Simulation summary

DFT (PBEsol) gives a neutral Si-on-Ru antisite defect in FeSi-type ruthenium monosilicide (32 atoms per supercell) a calculated energy separation between the highest filled and lowest empty states of 0.000 eV. DFT (PBE) predicts that IrPt2Ni5Si4 (P3m1) has a formation energy from the elements of -0.5 eV per atom. r2SCAN+rVV10 gives the (100) surface plane of VTaO4 (I-4m2) (5.8 Å thick layer) an E_vac − EF of 4.0 eV. DFT (PBEsol) predicts that the (10-10) surface plane of hafnium monosilicide (P63/mmc) (12.8 Å thick layer) has an E_vac − EF of 4.5 eV. DFT (LDA) predicts that Cu4Br3Cl (P-43m) has a formation energy from the elements of -0.4 eV per atom. DFT (r2SCAN) gives the (101) surface plane of CuAl2-type Zr2Ni (8.2 Å thick layer) a N(E) within ~0.2 eV of EF of 1.146 states/eV per atom. WC gives NaLiAg2Cl4 (Pmm2) a calculated bandgap energy of 1.9 eV. SevenNet-l3i5+D3(BJ) (machine-learned potential) predicts that Se replacing I in AgO4I (I-42m) (1 out of 4) has an energy of substitution of -1.3 eV.